Calculated properties

perovskite-phase SrTiO₃ with 1 magnesium and 2 tantalum co-substituted for titanium in every 8 formula units, lowest arrangement found, stress-free, space group P1 | DD-PBE0 on r2SCAN+rVV10 geometries (remark: not checked against measurements; its symmetry isn't settled) | calculated band gap 3.7 eV